Simulation summary

| Compound | Space group | System | Theory | Average volume per atom [A^3/atom] |
|---|---|---|---|---|
| orthorhombic NiSbO2 | C2221 | AFM, alternating (100) planes | r2SCAN meta-GGA | 14 |